YMn2Fe2Al8 (Fmmm); r2SCAN meta-GGA; volume 15.1 Å³ per atom
Sc2GaTiO5 (C2/m); r2SCAN+U; net magnetic moment 0.00 μB per atom
Ti2(CN2)3 (R-3c), double counting: fixed, bands: pbesol, kelvin: 600; PBEsol+DMFT at 600 K with a fixed double counting; magnetic ions' share of the states at the poorer edge of the gap by DMFT, taken as 0 if there is no gap or a wide band sets it 0.00 %
Ruddlesden–Popper SrTb2Fe2O7; r2SCAN+U+rVV10 (remark: 4f moments left out); net magnetic moment 0.00 μB per atom
LiMnOsTcO6 (C2); r2SCAN+U; gain of the lowest order found, collinear or not, over the try's own 0.0 meV per magnetic atom; gain of a non-collinear order with the crystal held 0.0 meV per magnetic atom; gain of a non-collinear order over the lowest collinear one 0.0 meV per magnetic atom; gain of a non-coplanar order over the lowest flat or collinear one 0.0 meV per magnetic atom; lead of the lowest order, collinear or not, over parallel spins 0.0 meV per magnetic atom; magnetisation with spins free to turn 0.56 T
Mg3WP4 (P-1); r2SCAN+rVV10; formation energy -0.54 eV per atom
La2Ru3Ge(11-26) surface (R-3m); DFT (PBEsol); work function 3.27 eV
W3C2 (Amm2); r2SCAN meta-GGA; formation energy -0.08 eV per atom
CaMnZnP2 (P3m1); r2SCAN meta-GGA; density 3.84 g/cm³; energy above competing phases 10 meV/atom; cohesive energy 3.62 eV/atom
Ti2AsF (Cmcm); r2SCAN+rVV10; volume 15.1 Å³ per atom
MnGeTe3 (C2/m); r2SCAN meta-GGA; bulk modulus 22 GPa
AuGaSiO5 (Cmcm); r2SCAN meta-GGA; volume 12.9 Å³ per atom
Bi2VO4 (P21/c); r2SCAN+U+rVV10; volume 15.4 Å³ per atom
BeMoN2(20-21) surface (P6_3mc); r2SCAN meta-GGA (remark: may be polar); surface energy 2.54 J/m²
Mn2CoAl(331) surface (F-43m); r2SCAN meta-GGA; surface energy 2.36 J/m²
SrSnN2 (R-3m); r2SCAN+rVV10; bulk modulus 146 GPa